Computed values

the elementary step SiH(CH3)3(ad) → Si(CH3)3(ad) + H(ad) on acac-modified Ir(111) (ligand density 3.1 nm⁻²) (1.61 nm² cell, acac: acetylacetonate) was studied in harmonic transition-state theory on r2SCAN+rVV10//rev-vdW-DF2 (remark: the same calculation in rev-vdW-DF2 missed its lab check on clean surfaces' barriers; the layer has a lower arrangement that the search missed; the barrier may be too high, as the path starts above the reactants' lowest state; the layer rearranges into a higher form than its reference, and a lower one may exist; the search may have missed a lower arrangement of the layer; may be too fast, as any rise to the separated fragments isn't counted), where its log10 of the forward rate coefficient in s⁻¹ at 200 °C equals 1.5, its log10 of the forward rate coefficient in s⁻¹ at 300 °C equals 2.9, its log10 of the forward rate coefficient in s⁻¹ at 400 °C equals 3.9 and its log10(s_r) at 300 °C, with s_r the reactive sticking coefficient without blocking by the layer equals -9.9.